Compound	Case	Functional	Zero-point correction to the reaction energy to the separated products [eV]
Re(0001) with a terrace Cl density of 1.0 per nm²	etch step *ReO3 + *Cl → ReO3Cl(g) (the Re is an adatom, and takes Cl from the terrace), surface unit cell of 1.05 nm²	r2SCAN+rVV10	0.00